Compound	Symmetry	Case	Functional	Calculated band gap [eV]
CsZn2BO3Cl2	R32	-1.5% equibiaxial strain in (0001), other strain components zero	WC	3.9
HfSnS2Se2	P-3m1	-1.5% (0001) biaxial strain	DFT (LDA)	0.0